Calculated properties

(101) surface of α-cristobalite SiO2 with 4.9 Q³ silanols/nm², band of the Hf-O stretch of O bonded to Hf and In (mixed with the motion of the slab's own bonds; one mode per cell) at the reacting site after the step Hf-O-H* + InMe3 → Hf-O-InMe2* + CH4 (earlier: HfCl4 binds at O-H and loses Cl as HCl, then H2O replaces the grafted group's Cl with OH, releasing HCl (three times)), cell area 1.6 nm² by GGA-PBEsol (remark: the product may have lower forms) -> mean internuclear distance r of the bonds taking part in the stretch 1.961 Å
dimerized Si(100) slab (2×1 reconstruction, one terminal H per dimer atom), band of the C-C stretch of CH bonded to two C (mixed with the bend of CH bonded to two C; 2 modes per cell) at the reacting site after the step Si-H* + Ir(acac)3 → Si-Ir(acac)2* + Hacac, cell area 1.2 nm² by rev-vdW-DF2 (remark: the product may have lower forms) -> mean internuclear distance r of the bonds taking part in the stretch 1.407 Å